Calculated properties

Crystal; Space group; System; measured; Theory; Remark; Result
WGe₂; No. 139; biaxial ε∥ = +1%, (001) plane; -; r2SCAN; without LO-TO splitting; highest-frequency Γ mode without LO–TO splitting 271 cm^-1
NiPdIn2; P4/mmm; -; -; GAM; -; calculated band gap 0.0 eV
Bi₃O₄I; No. 123; -; -; LDA; -; "lowest zone-center optical phonon frequency (negative if imaginary) 58.45 cm^-1; direction-averaged optical dielectric constant 7.644; mean long-wavelength refractive index 2.765; birefringence n∥ − n⊥ relative to the optic axis -0.232"
wurtzite CdS; P63mc; -2% uniaxial strain along [11-20]; "unstrained CdS (P63mc): thermal conductivity 20 W/(m K) (along c, 300 K); unstrained CdS (greenockite, P63mc): thermal conductivity 14 W/(m K) (in the basal plane); unstrained CdS (hexagonal, P63mc): thermal conductivity 15.9 W/(m K) (single crystal, 298 K)"; PBEsol; -; "lowest zone-center optical phonon frequency (negative if imaginary) 40.01 cm^-1; lattice thermal conductivity (κxx + κyy + κzz)/3 at 300 K 13.00 W/m·K; lattice thermal conductivity perpendicular to the c axis at 300 K 12.74 W/m·K; lattice contribution to the c-axis thermal conductivity at 300 K 13.51 W/m·K; Tr(κL)/3 at 300 K with zero isotopic mass variance 13.65 W/m·K"